{"formula": "triclinic AsNbO₄", "sg": "P1̄", "xc": "rVV10", "heat of formation [eV/atom]": -2.16}
{"formula": "tetragonal Ti-Ta-Co compound Ti₃TaCo₈", "sg": "P4̄m2", "xc": "PBEsol", "heat of formation [eV/atom]": -0.33}
{"formula": "tetragonal HfTi₂Ge₂ (hafnium titanium germanide)", "sg": "P4/mbm", "xc": "PET-OMAD-S (machine-learned potential)", "heat of formation [eV/atom]": -0.72}
{"formula": "Nb2O3", "sg": "R-3", "xc": "r²SCAN", "heat of formation [eV/atom]": -2.64}
{"formula": "monoclinic C₂Ge₂Si₇Sn", "sg": "Cm", "xc": "PBEsol", "heat of formation [eV/atom]": 0.25}
{"formula": "monoclinic S₅Te₃W₄", "sg": "Pm", "xc": "PET-MAD-S 1.6 (machine-learned potential)", "remark": "doubtful: it includes the strain energy of another functional's geometry", "heat of formation [eV/atom]": -0.56}
{"formula": "hexagonal HfNb₄C₃ (hafnium niobium carbide)", "sg": "P6₃/mmc", "xc": "HSE06", "heat of formation [eV/atom]": -0.60}
{"formula": "orthorhombic ZrTiTaGe₂ (zirconium titanium tantalum germanide)", "sg": "Cmmm", "xc": "PBEsol", "heat of formation [eV/atom]": -0.72}
{"formula": "tetragonal V-Mo-Ir compound VMo₄Ir₅", "sg": "P4/mmm", "xc": "PET-OMAD-S (machine-learned potential)", "heat of formation [eV/atom]": -0.33}
{"formula": "orthorhombic Mg-Au-Ag compound MgAuAg₃", "sg": "Cmcm", "xc": "MS-PBEl", "remark": "doubtful: it includes the strain energy of another functional's geometry", "heat of formation [eV/atom]": -0.26}
{"formula": "Mg2Hg4S2TeSe3", "sg": "P1", "xc": "HSE06", "heat of formation [eV/atom]": -0.64}
{"formula": "trigonal SnTe₂ (tin ditelluride)", "sg": "P3̄m1", "xc": "LDA", "remark": "doubtful: it includes the strain energy of another functional's geometry", "heat of formation [eV/atom]": -0.13}
{"formula": "tetragonal Ag₂CuLiSe₄Zr", "sg": "P4̄2m", "xc": "TM", "heat of formation [eV/atom]": -0.65}
{"formula": "SiGe5C4", "sg": "Cm", "xc": "PBEsol", "heat of formation [eV/atom]": 0.37}
{"formula": "monoclinic Ba₂Sr₃SnS₆ (barium strontium tin sulfide)", "sg": "C2", "xc": "SOGGA", "heat of formation [eV/atom]": -1.82}
{"formula": "trigonal Co-Ag-Cu compound Co₂Ag₃Cu", "sg": "P3m1", "xc": "SevenNet-0 (machine-learned potential)", "heat of formation [eV/atom]": 0.30}
{"formula": "orthorhombic Na₃Ca₂TaO₆ (sodium calcium tantalum oxide)", "sg": "Fddd", "xc": "SevenNet-l3i5+D3(BJ) (machine-learned potential)", "heat of formation [eV/atom]": -2.63}
{"formula": "orthorhombic Pb₂Se₃Sn₂Te", "sg": "Amm2", "xc": "r²SCAN", "remark": "doubtful: it includes the strain energy of another functional's geometry", "heat of formation [eV/atom]": -0.49}
{"formula": "MnPtGe", "sg": "P-6m2", "xc": "MACE-MPA-0 (machine-learned potential)", "heat of formation [eV/atom]": -0.32}
{"formula": "cubic Cu-Sn-Pb compound Cu₄SnPb₇", "sg": "P4̄3m", "xc": "r2SCAN+SOC", "heat of formation [eV/atom]": 0.17}
{"formula": "orthorhombic Cr-Rh compound CrRh₂", "sg": "Cmcm", "xc": "PBEsol", "heat of formation [eV/atom]": -0.12}
{"formula": "Cs2CuAs", "sg": "Cmcm", "xc": "HSE06", "heat of formation [eV/atom]": -0.39}
{"formula": "trigonal YScCu₂O₄ (yttrium scandium copper oxide)", "sg": "P3̄m1", "xc": "MACE-MPA-0+D3(BJ) (machine-learned potential)", "heat of formation [eV/atom]": -2.47}
{"formula": "BaAuSbTe3", "sg": "P21/m", "xc": "vdW-DF2", "remark": "doubtful: it includes the strain energy of another functional's geometry", "heat of formation [eV/atom]": -0.57}
{"formula": "V2FePt6", "sg": "P-62m", "xc": "r²SCAN", "remark": "not the ground state", "heat of formation [eV/atom]": -0.43}
{"formula": "monoclinic HfZrRuSi₂ (hafnium zirconium ruthenium silicide)", "sg": "C2/m", "xc": "PBEsol", "heat of formation [eV/atom]": -0.95}
{"formula": "tetragonal Br₄Cl₂Cs₂Po", "sg": "I4/mmm", "xc": "r2SCAN+SOC", "remark": "doubtful: it includes the strain energy of another functional's geometry", "heat of formation [eV/atom]": -1.44}
{"formula": "Sc4Bi2O", "sg": "I4/mmm", "xc": "HSE06", "remark": "doubtful: it includes the strain energy of another functional's geometry", "heat of formation [eV/atom]": -1.30}
{"formula": "tetragonal BaGaAlTe₄ (barium gallium aluminum telluride)", "sg": "P4/nbm", "xc": "rev-vdW-DF2", "remark": "doubtful: it includes the strain energy of another functional's geometry", "heat of formation [eV/atom]": -0.84}
{"formula": "hexagonal Nb-Rh-Al compound Nb₂RhAl₃", "sg": "P6₃/mmc", "xc": "SCAN", "heat of formation [eV/atom]": -0.74}
{"formula": "MgSc6Sn", "sg": "P-6m2", "xc": "AM05", "remark": "doubtful: it includes the strain energy of another functional's geometry", "heat of formation [eV/atom]": -0.23}
{"formula": "rhombohedral U-Ni-Pt compound UNi₄Pt", "sg": "R3m", "xc": "rVV10", "heat of formation [eV/atom]": -0.36}